{"formula": "ordered LuIn0.5Ga0.5O3", "sg": "P-3m1", "xc": "MACE-MPA-0 (machine-learned potential)", "formation enthalpy [eV atom⁻¹]": -2.6}
{"formula": "MnAg2Sn", "sg": "Fm-3m", "xc": "r2SCAN+rVV10", "formation enthalpy [eV atom⁻¹]": 0.1}